{"formula": "amorphous InGaZnO_x (In/Ga/Zn molar ratio 2/1/2)", "case": "O atom (bonded to 1 In, 1 Ga and 2 Zn; to 1 Ga and 2 Zn without the defect; 2.96 Å from the defect) at an O vacancy with one H 2.2 Å away (charge -1; as H on metal; the missing O was bonded to 1 In and 3 Zn; the metals nearest to the vacant site are Zn at 1.5 Å, In at 1.9 Å, Zn at 2.4 Å, Zn at 2.5 Å and Zn at 3.7 Å)", "xc": "r2SCAN meta-GGA", "remark": "not checked against measurements; a learned potential made the glass; metals trap two of the electrons, and in HSE06 such forms are almost never as stable as charge +1; without the cell's charged background, about 0.2 eV higher per unit of positive charge; with the core hole its sign may differ", "initial-state O 1s binding energy relative to the average for oxygen in the defect-free film [eV]": 0.43, "initial-state O 1s core-level binding energy shift relative to the same atom in the defect-free structure [eV]": 0.07}
{"formula": "glassy Ga2O3", "case": "O atom (bonded to 3 Ga; 2.33 Å from the defect) at an O vacancy holding two H (charge 0; as two H on metals; the missing O was bonded to 3 Ga; nearest metals Ga at 1.9 Å, Ga at 2.2 Å, Ga at 2.6 Å, Ga at 2.7 Å and Ga at 2.9 Å)", "xc": "r2SCAN meta-GGA", "remark": "not checked against measurements; a learned potential made the glass; with the core hole its sign may differ", "initial-state O 1s binding energy relative to the average for oxygen in the defect-free film [eV]": 0.31, "initial-state O 1s core-level binding energy shift relative to the same atom in the defect-free structure [eV]": 0.49}
{"formula": "amorphous oxide of Ga and Zn in the atomic ratio 1:5", "case": "O atom (bonded to 2 Ga and 1 Zn; 3.18 Å from the defect) at interstitial H (charge -1; as H on metal; nearest metals Zn at 1.6 Å, Zn at 1.8 Å, Zn at 3.1 Å, Zn at 3.2 Å and Ga at 3.3 Å)", "xc": "r2SCAN meta-GGA", "remark": "not checked against measurements; a learned potential made the glass; usually not the lowest form at this charge; without the cell's charged background, about 0.2 eV higher per unit of positive charge; with the core hole its sign may differ", "initial-state O 1s binding energy relative to the average for oxygen in the defect-free film [eV]": 0.00, "initial-state O 1s core-level binding energy shift relative to the same atom in the defect-free structure [eV]": -0.02}
{"formula": "amorphous oxide of In and Ga in the atomic ratio 2:1", "case": "O atom (bonded to 3 In and 1 Ga; 2.59 Å from the defect) (the lower in shift of 2 such) at an O vacancy holding two H (charge 0; as two H on metals; the missing O was bonded to 1 In and 2 Ga; nearest metals Ga at 1.9 Å, Ga at 2.0 Å, In at 2.5 Å, In at 3.1 Å and In at 3.3 Å)", "xc": "r2SCAN meta-GGA", "remark": "not checked against measurements; a learned potential made the glass; with the core hole its sign may differ", "initial-state O 1s binding energy relative to the average for oxygen in the defect-free film [eV]": 0.20, "initial-state O 1s core-level binding energy shift relative to the same atom in the defect-free structure [eV]": 0.19}
{"formula": "amorphous InGaZnO4 of low density (5.53 g/cm³)", "case": "O atom (bonded to 3 In; to 4 In without the defect; 2.52 Å from the defect) at an O vacancy holding two H (charge 0; as two H on metals; the missing O was bonded to 3 In and 1 Ga; nearest metals Ga at 1.9 Å, In at 2.3 Å, In at 2.4 Å, In at 2.8 Å and Zn at 3.3 Å)", "xc": "r2SCAN meta-GGA", "remark": "not checked against measurements; a learned potential made the glass; includes a lasting rearrangement of the glass; with the core hole its sign may differ", "initial-state O 1s binding energy relative to the average for oxygen in the defect-free film [eV]": 0.03, "initial-state O 1s core-level binding energy shift relative to the same atom in the defect-free structure [eV]": 0.19}
{"formula": "amorphous InGaZnO_x (In/Ga/Zn molar ratio 3/2/1)", "case": "O atom (bonded to 1 In and 2 Ga; 2.58 Å from the defect) at interstitial H (charge -1; as H on metal; nearest metals In at 1.8 Å, In at 1.9 Å, Ga at 2.9 Å, Ga at 3.0 Å and Ga at 3.1 Å)", "xc": "r2SCAN meta-GGA", "remark": "not checked against measurements; a learned potential made the glass; usually not the lowest form at this charge; includes a lasting rearrangement of the glass; without the cell's charged background, about 0.2 eV higher per unit of positive charge; with the core hole its sign may differ", "initial-state O 1s binding energy relative to the average for oxygen in the defect-free film [eV]": -0.06, "initial-state O 1s core-level binding energy shift relative to the same atom in the defect-free structure [eV]": -0.15}
{"formula": "amorphous oxide of Ga and Zn in the atomic ratio 5:1", "case": "O atom (bonded to 2 Ga and 1 Zn; 3.57 Å from the defect) at interstitial H (charge -1; as a hydroxyl; nearest metals Ga at 2.3 Å, Zn at 2.4 Å, Ga at 2.6 Å, Ga at 3.1 Å and Zn at 3.2 Å)", "xc": "r2SCAN meta-GGA", "remark": "not checked against measurements; a learned potential made the glass; metals trap two of the electrons; without the cell's charged background, about 0.2 eV higher per unit of positive charge; with the core hole its sign may differ", "initial-state O 1s binding energy relative to the average for oxygen in the defect-free film [eV]": -0.28, "initial-state O 1s core-level binding energy shift relative to the same atom in the defect-free structure [eV]": -0.01}
{"formula": "amorphous oxide of In and Zn in the atomic ratio 1:2", "case": "O atom (bonded to 3 In and 2 Zn; 2.69 Å from the defect) at an O vacancy holding one H (charge +1; as H on metal; the missing O was bonded to 2 In and 2 Zn; nearest metals Zn at 1.9 Å, In at 2.0 Å, Zn at 2.3 Å, In at 2.4 Å and Zn at 3.3 Å)", "xc": "r2SCAN meta-GGA", "remark": "not checked against measurements; a learned potential made the glass; without the cell's charged background, about 0.2 eV higher per unit of positive charge; with the core hole its sign may differ", "initial-state O 1s binding energy relative to the average for oxygen in the defect-free film [eV]": -0.07, "initial-state O 1s core-level binding energy shift relative to the same atom in the defect-free structure [eV]": -0.10}